First-principles data

Calculations on a (010)-oriented surface of intermetallic Lu2Hf3 [P21/m, no. 11] with r2SCAN yield a surface formation energy of 1.62 J/m2.

With r2SCAN, we obtain for a (110)-oriented surface of Be2BPN4 [I-42m, no. 121] (remark: may be polar) a surface formation energy of 3.02 J/m2.